| compound | system | functional | remark | E<sub>a</sub> (from the adsorbed state) [eV] | saddle-point energy relative to the separated-reactant asymptote [eV] | back-reaction barrier [eV] |
|---|---|---|---|---|---|---|
| H-covered Si(110) with one adatom bound to each topmost Si | etch step (*Si)(*SiH)2SiF + HF(g) → (*Si)(*SiH)SiF2 + *SiH2 (HF breaking the Si-Si chain bond), 1.25 nm² cell | r2SCAN+rVV10 | this method missed its lab check on barriers | 1.81 | 1.51 | 1.93 |